Simulation summary

| Crystal | Symmetry | Case | Theory | Remark | Result |
|---|---|---|---|---|---|
| MnFeAsCl | No. 25 | - | GGA-PBEsol | - | density of states within about 0.2 eV of the Fermi level 0.617 states/eV per atom; mean Fermi velocity 2.683 10⁵ m/s; spin polarisation near the Fermi level 35.89 %; largest spin moment on one atom 2.786 μB |
| ZrTi2VN4 | No. 10 | (010) biaxial strain, ε = -2% | GGA-PBE | - | density of states within about 0.2 eV of the Fermi level 0.419 states/eV per atom; spin polarisation near the Fermi level 4.24 %; largest spin moment on one atom 1.235 μB |
| RuVO4 | Cmmm | - | LAK | - | density of states within about 0.2 eV of the Fermi level 0.495 states/eV per atom |
| ZrCrCN | No. 123 | - | DFT-LDA | not the ground state | density of states within about 0.2 eV of the Fermi level 0.658 states/eV per atom; mean Fermi velocity 3.347 10⁵ m/s; spin polarisation near the Fermi level 55.07 %; largest spin moment on one atom 2.158 μB |